First-principles data

Crystal, System, Theory, Calculated band gap [eV]
HgPSe2S, freestanding sheet, HSE06@PBE, 2.32